ScBN$_2$ [Cm, #8], ε$_{biax}$ = +2.4% in the (100) plane | DFT (PBE) | calculated lowest direct bandgap 0.725 eV
ZnSn$_2$CdO$_4$ [Imm2, #44] | rev-vdW-DF2 | calculated lowest direct bandgap 1.161 eV